First-principles data

the reaction Hf(NH3)I* → HfI* + NH3* on Hf/N-terminated HfN(100) by rev-vdW-DF2 (remark: this method missed its lab check; the saddle is mainly another motion than the bond's breaking) → activation barrier from the adsorbed reactant 0.65 eV
HfZrO4 (Pc), N on O's site next to Ti on Hf's site, an ordered alloy, in its lowest form at each charge by HSE (remark: not checked against measurements) → change in formation energy at a hydrostatic volume change of -1.5% (charge +3, Fermi level at the valence band top) 20 meV, change in formation energy at a hydrostatic volume change of +1.5% (charge +3, Fermi level at the valence band top) -44 meV, change in formation energy at -2% biaxial strain in the (001) plane (charge +3, Fermi level at the valence band top) 9 meV, change in formation energy at +2% biaxial strain in the (001) plane (charge +3, Fermi level at the valence band top) -105 meV, change in formation energy at -1% strain under uniaxial stress along [100] (charge +3, Fermi level at the valence band top) 24 meV, change in formation energy at +1% strain under uniaxial stress along [100] (charge +3, Fermi level at the valence band top) -27 meV